{"formula": "CsCl-type LaIn", "sg": "#221", "case": "neutral vacant La site (Va_La), supercell of 32 atoms", "xc": "HSE06 hybrid DFT", "density of states within about 0.4 eV of the Fermi level [states/eV per atom]": 0.507}
{"formula": "CdO", "sg": "#225", "case": "substitutional vanadium impurity at the Cd site, 1/16 substitution", "xc": "r2SCAN+rVV10", "remark": "doubtful: the run may have ended in a false, metastable or unconverged electronic or spin state", "density of states within about 0.4 eV of the Fermi level [states/eV per atom]": 0.153, "spin polarisation near the Fermi level [%]": 82.87, "net spin moment of the cell [μB]": 2.296, "largest spin moment on one atom [μB]": 1.936}
{"formula": "ScPt₅Si", "sg": "#123", "case": "neutral vacant Pt site (Va_Pt) (11-fold site), supercell of 28 atoms", "xc": "DFT (PBEsol)", "density of states within about 0.4 eV of the Fermi level [states/eV per atom]": 0.343}
{"formula": "HfTiN2", "sg": "I41/amd", "xc": "WC", "density of states within about 0.4 eV of the Fermi level [states/eV per atom]": 0.396}
{"formula": "AuInBi", "sg": "#156", "case": "neutral antisite Bi on the In sublattice (Bi_In) (site 3 of 3), supercell of 36 atoms", "xc": "HSE06 hybrid DFT", "density of states within about 0.4 eV of the Fermi level [states/eV per atom]": 0.349}
{"formula": "NbPdSi", "sg": "#62", "case": "substitutional vanadium impurity at the Nb site, dopant: V, 12.5%", "xc": "HISS", "density of states within about 0.4 eV of the Fermi level [states/eV per atom]": 0.373}
{"formula": "Mn₂Zn₅Ga", "sg": "#55", "case": "neutral vacant Mn site (Va_Mn), supercell of 32 atoms", "xc": "r2SCAN+rVV10", "density of states within about 0.4 eV of the Fermi level [states/eV per atom]": 0.385, "spin polarisation near the Fermi level [%]": -32.85, "net spin moment of the cell [μB]": 21.86, "largest spin moment on one atom [μB]": 3.546}
{"formula": "Ca₂Ir₃RhP₄", "sg": "#21", "case": "substitutional As impurity at the P site (As_P) (site 1 of 3), 1/12 substitution", "xc": "DFT (PBEsol)", "density of states within about 0.4 eV of the Fermi level [states/eV per atom]": 0.443}